DFT results

[r2SCAN+U+rVV10] CuO2 (P2_1/c): maximum atomic magnetic moment μ_max = 0.65 Bohr magnetons, magnetization = 0.00 T, energy of the lowest non-ferromagnetic order relative to the ferromagnetic state = -14 meV per magnetic atom
[r2SCAN meta-GGA] Heusler InCu2Y: density = 7.66 g/cm3, E_compound − E_competing phases = 42 meV/atom, atomisation energy per atom = 3.94 eV/atom, D(EF) = 0.33 per eV per atom
[r2SCAN meta-GGA] Al3Ga2Rh4 (I4/mmm), (110) surface: surface energy = 1.4 J/m²
[r2SCAN+U] V3MgSr4O13 (P2_1/m): V/N = 15 Å³/atom
[r2SCAN+U] CaFe3O13P3 (P2_1/m), (100) surface: surface energy = 0.7 J/m²
[DD-RSH-CAM with spin-orbit coupling] MoLaB4 (Pbam): theoretical E_gap = 0.3 eV
[r2SCAN meta-GGA] Al12Mn5Eu2 (R-3m) (remark: the magnetic order is undecided): magnetic moment per atom = 1.1 Bohr magnetons per atom
[r2SCAN meta-GGA] Mn10B4AsP (I422): V/N = 10 Å³/atom
[r2SCAN+U] Fe2Mn2Sr6O13 (P4/mmm): density = 5.34 g/cm3, E_compound − E_competing phases = 17 meV/atom
[r2SCAN meta-GGA] AlNiTi (Imma): magnetic moment per atom = 0.4 Bohr magnetons per atom
[RPA, on RPBE's structures] WTi3Sc4N8 (R-3m), (01-12) surface: CO adsorption energy E_ads calculated within the random-phase approximation (RPA) = -1.09 eV
[GW (G0W0 from r2SCAN)] Sr4SiSe2 (I-42d), start: r²SCAN: theoretical E_gap = 1.7 eV
[r2SCAN meta-GGA] Rh2CuGa4 (R3m), no spin: V/N = 15 Å³/atom
[r2SCAN meta-GGA] Au3Ti3C2 (P6_3/mmc): bulk modulus K = 170 GPa
[GW (G0W0 from r2SCAN)] BeBa5B2N6 (I4/mmm), start: r²SCAN: theoretical E_gap = 2.6 eV
[r2SCAN meta-GGA] KMoO3(OH) (P21/c): formation energy = -1.9 eV/atom
[r2SCAN meta-GGA] AlB2 (P6/mmm): density = 3.19 g/cm3, E_compound − E_competing phases = 18 meV/atom, atomisation energy per atom = 5.36 eV/atom, D(EF) = 0.12 per eV per atom; vs measured: density = 3.19 g/cm³ (298 K)
[band alignment in G0W0 (on r2SCAN's bands)] YCsO2 (P6_3/mmc), (0001) surface: ionisation energy of the most stable surface (G₀W₀) = 3.23 eV, depth of the G0W0 quasiparticle conduction band edge below the vacuum level = -1.73 eV
[DFT-LDA] Al6Ru2Ni3 (Immm): magnetic moment per atom = 0.0 Bohr magnetons per atom
[r2SCAN+rVV10] wurtzite-stannite CdCu2SiS4: formation energy = -0.6 eV/atom
[the study of a defect (r2SCAN, against HSE06's band edges)] Zn4Ba4Ge19 (R3c), P atom occupying a Ge lattice site: defect formation energy for a midgap Fermi level, minimized over the allowed atomic chemical potentials = 0.22 eV
[r2SCAN meta-GGA] PaLuO4 (C2/m): bulk modulus K = 213 GPa
[r2SCAN meta-GGA] Al7Ga3Co2Zr2 (Pmm2): V/N = 16 Å³/atom
[r2SCAN meta-GGA] SrB4O7 (C2): shear modulus of elasticity = 131 GPa, Young's modulus = 313 GPa